DFT results

- caesium tellurate [I4/mmm]: SCAN+rVV10 electron effective mass 0.70 m_e